Computed values

| compound | case | theory | remark | result |
|---|---|---|---|---|
| HF-induced splitting of Si(OSiH3)2F-OSiH3 (SiO2 model cluster) at its Si–O bond with H3O⁺ as co-reactant under aqueous conditions | 3 further explicit waters, etchant at 1 mol/L, its parts already together, associative path | LC-ωPBE-D3(BJ)/SMD//B3LYP-D4 | this method missed its lab check; in ωB97M-V/SMD it lies below a neighboring minimum, so is no barrier from that side | Gibbs energy of the third transition state relative to the separated reactants (Si-O breaks, 25 °C) 54.5 kJ/mol |
| Al(CH3CH(CH2)CH3)(Me-amd)* → Al(CH3CH(CH2)CH3)* + Me-amd* on the Al/Co-terminated CoAl(110) surface | Me-amd: N,N'-dimethylacetamidinate | harmonic transition-state theory on RPBE//rev-vdW-DF2 | - | log10 of the forward rate constant in s⁻¹ (200 °C) 8.0; log10 of the forward rate constant in s⁻¹ (300 °C) 8.6; log10 of the forward rate constant in s⁻¹ (400 °C) 9.1; log10 of the backward rate constant in s⁻¹ (300 °C, per site at unit coverages) 7.2 |
| TiN(001)–amorphous HfO2–TiN(001) junction with O added at an areal density of 5.2 nm⁻² | Ti atom (bonded to 1 H at 1.78 Å and 6 N at 2.05 to 2.18 Å; bonded to the added H; 2.2 Å into the electrode from the electrode's outer plane) at interstitial H (3.2 Å into the electrode from the electrode's outer plane) in a stack | r2SCAN ΔSCF | atoms' shifts narrowly missed their lab check; one small model of the interface; the stack has a lower, rebuilt form | core-level Ti 2p binding-energy shift (relative to the same atom without the defect) -0.06 eV |
| the reaction 4 Mo(s) + N2H4(g) → 2 Mo2N(s) + 2 H2(g) | - | r2SCAN+rVV10//rev-vdW-DF2 | not checked against measurements | electronic reaction energy -2.29 eV; reaction free energy with each gas at 1 bar (200 °C) -3.23 eV; reaction free energy with each gas at 1 bar (300 °C) -3.32 eV; reaction free energy with each gas at 1 bar (400 °C) -3.42 eV |
| one additional N atom incorporated in an amorphous Ru50Ta50 matrix | in one cell, at the most stable site, with nearby atoms Ta 2.03, Ta 2.07, Ta 2.15, Ta 2.22, Ta 2.22 Å away | r²SCAN | a learned potential made the glass | Bader charge of N -1.71 e; rough partial volume of N 6.3 Å³; largest displacement of a host atom (one of Ta) 0.41 Å |
| bare silicon (001) surface with a 2×1 reconstruction | band of the wag of SiH2 bonded to C and Ge (mixed with the rock of CH3 bonded to Si; one mode per cell) at the reacting site after the step SiH3CH3(g) → SiH2CH3* + H* (at neighbouring atoms of two dimers in one row (bare Si and bare Ge)), 2.4 nm² cell | r2SCAN+rVV10 | the product may have lower forms | share of the named motion in the band 45 % |
| amorphous Al2O3 with 7.2 OH per nm² | reaction O-H* + MoCl5 → O-MoCl4* + HCl at a full inhibitor layer of ethanol (bound by EtOH + OH* → C2H5O* + H2O; 5.4 per nm²), 1.11 nm² cell, gas at 10 Pa | transition-state theory on r2SCAN+rVV10 | not checked against measurements; from a constrained structure, not a true saddle; one patch of a glass that a learned potential made; the slab has a lower form; with estimated vibrations | log10 of the prefactor of the reaction from the adsorbed state in s⁻¹ (400 °C) 13.2; log10 of the rate constant of the reaction from the adsorbed state in s⁻¹ (400 °C) -1.6 |
| free-standing (-101) slab of monoclinic (P21/c) Hf0.5Zr0.5O2 with 7 cation layers | Hf and Zr in alternate planes, bare | r2SCAN+rVV10 | not checked against measurements | effective coordination number in cation layer 1 (counted from the surface, mean of both faces) 4.8; effective coordination number in cation layer 2 (counted from the surface, mean of both faces) 6.8; effective coordination number in cation layer 3 (counted from the surface, mean of both faces) 7.0; effective coordination number in cation layer 4 (counted from the surface, mean of both faces) 6.8 |
| bare TiN(100) surface | reaction RuCp2 → C10H9Ru* + H* (by C-H scission, on the surface's metal atoms; RuCp2 = bis(cyclopentadienyl)ruthenium) at a full inhibitor layer of acetic acid (bound by AcOH → C2H3O2* + ½ H2; 5.6 per nm²), 1.78 nm² cell | optB88-vdW//r2SCAN+rVV10 | not checked against measurements; from a constrained structure, not a true saddle | transition-state energy (relative to the separated reactants) 4.33 eV; activation barrier (from the adsorbed state) 4.95 eV; shift of the transition-state energy by the inhibitor (inhibited less uninhibited surface, each at its best site) 3.65 eV |
| reaction IrBr(CO)3(g) + e⁻ → Ir(CO)3⁻(g) + Br(g) | - | PBE0-D3(BJ)//ωB97X-D3(BJ) | not checked against measurements | thermochemical threshold energy at 0 K 0.89 eV |
| aqueous [Zn(NH3)(OH)(H2O)4]⁺ | octahedral, singlet | B3LYP-D4/C-PCM with 12 explicit outer waters | - | mean bond length from Zn to ammonia 2.095 Å; mean bond length from Zn to hydroxide 2.017 Å; mean bond length from Zn to water 2.237 Å; number of hydrogen bonds donated to the outer waters 9; number of hydrogen bonds accepted from the outer waters 4 |
| an O vacancy with added 2 H near the interface of amorphous HfO2 on amorphous In2O3 | 2.4 Å into the amorphous In2O3 from interface 1 | HSE | one site in one model; a lower structure may be missing; the passivant doesn't stay bonded at the defect; a nearby site is lower; a lower state of another sort isn't counted; not checked against measurements | binding energy (positive if bound) relative to 2 separate atoms of interstitial H 4.9 Å into the amorphous In2O3 (Fermi level at the VBM of amorphous In2O3) -2.19 eV; binding energy (positive if bound) relative to 2 separate atoms of interstitial H 4.9 Å into the amorphous In2O3 (Fermi level at mid-gap of amorphous In2O3) -2.19 eV; binding energy (positive if bound) relative to 2 separate atoms of interstitial H 4.9 Å into the amorphous In2O3 (Fermi level at the CBM of amorphous In2O3) -2.19 eV |